RbTiSe2 (rubidium titanium selenide), slab model of the (001) surface, slab thickness of about 8 Å, surface indexed in the ordered cell | LDA | net moment 0.25 μB/atom
Na3ErCl6 [P21/c] | PBEsol | net moment 0.30 μB/atom
PuBi [Fm-3m], (110) surface, 13.4 Å film | PBEsol (remark: not the ground state) | net moment 2.58 μB/atom
Ti6CrGa5 intermetallic [Immm], (001) surface plane, 6.0 Å thick | LDA (remark: doubtful) | net moment 0.04 μB/atom
Mn3Rh intermetallic [Pm-3m], (111) surface plane, 6.2 Å thick | r2SCAN | net moment 2.62 μB/atom
CaFe2Si2 (calcium iron silicide) [I4/mmm] | rMS-RPBEl | net moment 0.70 μB/atom
W4Mn intermetallic [I4/m] | HSE06 | net moment 0.53 μB/atom
Zr2FeIn intermetallic [P4/mmm], (110) surface plane, 8.9 Å thick | r2SCAN | net moment 0.15 μB/atom
Fe2Pd6Ag intermetallic, slab model of the (001) surface, ~8 Å thick, indexed on the ordered crystal's axes, outermost Fe replaced by Mn | r2SCAN | net moment 1.14 μB/atom
Pd3Ni intermetallic [P6_3/mmc], (0001) surface plane, 6.6 Å thick | r2SCAN | net moment 0.49 μB/atom
RbNa2NiO2 (rubidium sodium nickel oxide) [I4/mmm] | PBEsol | net moment 0.17 μB/atom
FeRu3Co2Ni2 [Fmm2] | BEEF-vdW | net moment 0.62 μB/atom
Ba2TiRuO6 (barium titanium ruthenium oxide) [Fm-3m] | r2SCAN (remark: doubtful: two programs disagree under PBEsol) | net moment 0.20 μB/atom
CaLaCo4As4 (calcium lanthanum cobalt arsenide) [P4/mmm] | HSE06 | net moment 0.41 μB/atom
YNiF5 (yttrium nickel fluoride) [C2/c] | HSE06 (remark: not the ground state) | net moment 0.29 μB/atom
Fe3N2 (iron nitride) [Pnma], (100) surface plane, 11.4 Å thick | PBEsol (remark: doubtful) | net moment 0.75 μB/atom
MnGaAl2 intermetallic [I4/mmm], (100) surface plane, 5.6 Å thick | SOGGA | net moment 0.68 μB/atom
Sr3Rh4Zn2, (001) film, about 8 Å thick (on the ordered crystal's own axes), with Ir for the outermost Rh | r2SCAN | net moment 0.25 μB/atom
Fe2CoNi intermetallic [R3m], (11-20) surface plane, 4.9 Å thick | PBEsol | net moment 1.98 μB/atom
MnNi3 [I4/mmm], (100) surface, 3.5 Å film | PBEsol | net moment 1.47 μB/atom
VSe2 (vanadium selenide) [Cmcm] | r2SCAN+D3(BJ) | net moment 0.33 μB/atom
Zr2TiVTe8 [C2/m] | MN15-L | net moment 0.13 μB/atom
Ir2CoPt intermetallic [R3m], (11-20) surface plane, 6.7 Å thick | HISS | net moment 0.95 μB/atom
Ta7Cr6 intermetallic, slab model of the (10-11) surface, ca. 8 Å thick, outermost chromium exchanged for iron | WC | net moment 0.19 μB/atom
PrZnSbO [P4/nmm] | mTASK | net moment 0.51 μB/atom
Sc2Mn2FeCo3C2 [Fmmm] | PBEsol | net moment 0.45 μB/atom
Sc4ZrTaCo6 intermetallic [I4/mmm] | optPBE-vdW | net moment 0.25 μB/atom
TiVCoAl intermetallic [F-43m], (110) surface plane, 4.2 Å thick | LDA | net moment 0.75 μB/atom
(100)-oriented EuHBr surface [P4/nmm], 4.1 Å thick | PBEsol+SOC | net moment 2.32 μB/atom
Fe11Si (iron silicide) [Cmmm], (010) surface plane, 17.7 Å thick | r2SCAN | net moment 2.37 μB/atom
SrMnRhGe2 (strontium manganese rhodium germanide), slab model of the (100) surface, ca. 8 Å thick, outermost manganese exchanged for iron | HISS | net moment 0.59 μB/atom
Pd2Ni intermetallic [I4/mmm], (100) surface plane, 4.1 Å thick | PBEsol | net moment 0.58 μB/atom